Simulation summary

We ran PBEsol on r2SCAN geometries on the model's only W atom bonded to 13 W in the electrode in a stack of sandwich of non-crystalline SiO$_{2}$ between tungsten (110) slabs enriched in oxygen by 1.8 atoms per nm² (remark: atoms' shifts narrowly missed their lab check; one small model of the interface; the stack has a lower, rebuilt form) and found that its W 4f ΔBE (initial state, ref. mean line inside the electrode) is 0.02 eV.